MgCdZnO3 [Cm], La substituting for Mg (site 1 of 2), 16.7% La by PBEsol -> calculated widest gap near the Fermi level 0.799 eV, calculated gap between filled and empty levels 0.000 eV